Simulation summary

Task: estimate the WC result for a two-dimensional (2D) nanosheet of tin oxide SnO (+0.5% uniaxial strain along a shortest lattice vector).
Answer: IP 5.3 eV

Task: estimate the PBEsol+SOC result for a two-dimensional (2D) nanosheet of WSSe (remark: doubtful).
Answer: IP 4.9 eV

Task: estimate the PBEsol result for a sheet of Hf2ZrSe6.
Answer: IP 5.5 eV

Task: estimate the LDA result for a sheet of Pt2SSe3 (-1% biaxial strain in its plane) (remark: doubtful).
Answer: IP 5.6 eV

Q: What does PBEsol give for a sheet of Mg2Br3F (remark: doubtful)?
A: The IP is 6.2 eV.

Q: What does HSE06@PBE give for a two-dimensional (2D) nanosheet of GeSe?
A: The IP is 4.4 eV.

Q: What does PBEsol give for a two-dimensional (2D) nanosheet of cadmium chloride CdCl2?
A: The IP is 7.9 eV.

Q: What does PBE give for a sheet of WS2 (+3.2% uniaxial strain in its plane, at right angles to a shortest lattice vector, other dimensions held)?
A: The IP is 5.6 eV.

Q: What does HSE03 give for a two-dimensional (2D) nanosheet of WTeSe?
A: The IP is 5.0 eV.

Q: What does LDA give for a two-dimensional (2D) nanosheet of Bi (remark: doubtful: the k-points may have missed a band edge, or a crossing of bands)?
A: The IP is 4.0 eV.

Task: estimate the r2SCAN result for a two-dimensional (2D) nanosheet of SnSSe (remark: doubtful).
Answer: IP 6.3 eV

Q: What does HSE06@PBE give for a sheet of Al5InTe3Se3 (remark: doubtful)?
A: The IP is 5.7 eV.